DFT results

elemental silicon-I, C_Si-Sb_Si complex, total magnetic moment 1 μB for q = 0 and 0 μB for q = -1 by r²SCAN (remark: one charge would lose its carrier to a band) → mass-weighted displacement ΔQ between the charge states (0/-1) 1.47 amu^½ Å, largest displacement of an atom between the charge states (0/-1) 0.28 Å
C-type yttrium sesquioxide, Zn_Y, on Y bonded to 6 O at 2.28 Å on average, magnetization 0 μB per cell at charge -1 and 1 μB per cell at charge -2 by HSE06 (remark: it has rearranged away from the named sites; one charge is never the lowest (negative U)) → mass-weighted displacement ΔQ between the charge states (-1/-2) 5.97 amu^½ Å, largest displacement of an atom between the charge states (-1/-2) 0.68 Å